Calculated properties

* GaF3 (amorphous), ligand transfer F* + Sn(acac)2 → acac* + SnF(acac), which hands acac to a top Ga atom (originally bonded to 5 F), 1.39 nm^2 surface supercell: r²SCAN+rVV10 (remark: not checked against measurements; one site of one small amorphous model) energy of the most stable bound state found, relative to the separated reactants -3.22 eV, energy of the separated products relative to the most strongly bound state found 2.03 eV
* thermal ALD process for TiSi2 with a Ti(C6H6)2 dose, then a Si3H8 dose, on Si/Ti-terminated C54-TiSi2(131) (cell axes a < b < c), doses: 10 Pa for 2 s then 100 Pa for 10 s, with 5 s purges: a mean-field microkinetic model on r²SCAN+rVV10//rev-vdW-DF2 (worse than guessing on published processes) (remark: this model missed its lab check; the model has no sink for the precursor's carbon, so any that stays limits growth; saturation is unsure, as dense layers rebuild the surface; no growth of TiSi2, with solid SiC favoured; that may be false, as this functional puts deposition too far uphill) net Si deposition per ALD cycle at 100 °C 0.00 atoms/nm², net Ti deposition per ALD cycle at 100 °C 0.00 atoms/nm², net Si deposition per ALD cycle at 200 °C 0.00 atoms/nm², net Ti deposition per ALD cycle at 200 °C 0.00 atoms/nm², net Si deposition per ALD cycle at 300 °C 0.00 atoms/nm², net Ti deposition per ALD cycle at 300 °C 0.00 atoms/nm²
* aqueous cleavage of the Si-O bond of SiF-O at a corner of the cage Si4O6, whose other corners bear H (a cluster model of SiO2) by water (helped by H3PO4), microsolvated by 3 extra waters, 1 mol/L etchant, associative route: r²SCAN-D4/SMD//B3LYP-D4 (remark: this method missed its lab check) complexation free energy at 25 °C (reactant complex minus separated reactants) 21.2 kJ mol⁻¹, Gibbs free energy of the first transition state (Si-O bond formation) relative to the separated reactants at 25 °C 31.7 kJ mol⁻¹, relative Gibbs energy of intermediate 1 (adduct, 25 °C, separated reactants = 0) 19.3 kJ mol⁻¹, relative Gibbs energy of TS2 (2 H transfers, 25 °C, separated reactants = 0) 27.5 kJ mol⁻¹, Gibbs energy ΔG of the 2nd intermediate (addition complex) relative to the infinitely separated reactants at 25 °C 19.0 kJ mol⁻¹, free energy of the third transition state (Si-O bond breaking with hydrogen transfer) with respect to the isolated reactants at 25 °C 17.4 kJ mol⁻¹
* amorphous indium-gallium oxide (1:5 In:Ga), O atom (neighbours Ga at 1.85 Å (which has 4 O), Ga at 1.91 Å (4 O), Ga at 1.96 Å (4 O); 2.23 Å from the defect) at an O vacancy (charge +2; the missing O was bonded to 3 Ga; nearest metals Ga at 1.8 Å, Ga at 2.3 Å, Ga at 2.4 Å, Ga at 2.5 Å and In at 3.5 Å): HSE06 ΔSCF on r²SCAN geometries (remark: not checked against measurements; a learned potential made the glass; without the cell's charged background, about 0.2 eV higher per unit of positive charge) O 1s core-level binding energy shift relative to the O average in the defect-free film 1.21 eV